First-principles data

DFT (r2SCAN) predicts that rhombohedral Ir3CoAg4Te8 (R-3m) has an E_form of -0.12 eV/atom.
r²SCAN+rVV10 predicts that hexagonal CuNi3Co3 (P6_3/m) (remark: doubtful: it includes the strain energy of another functional's geometry) has an E_form of 0.05 eV/atom.
hybrid DFT (HSE06) gives BaRh4Sn6 (I-42m) (remark: doubtful: it includes the strain energy of another functional's geometry) an E_form of -0.70 eV/atom.
DFT-PBEsol predicts that W2Mo2NbCrC6 (Cm) (remark: doubtful: it relaxed to a cell whose proportions differ from the given one's by over 8%) has an E_form of -0.17 eV/atom.